Calculated properties

1. strontium titanium oxide Sr<sub>2</sub>Ti<sub>3</sub>O<sub>8</sub> (space group No. 12), Ta at the Ti position (site 2 of 2), 1 in 6: DFT-r2SCAN ΔE<sub>sub</sub> 1.12 eV
2. Ni2P2O7 (space group C2/m), (110) surface, 14.9 Å film: sX-LDA (remark: not the ground state) ionization potential (IP) 8.75 eV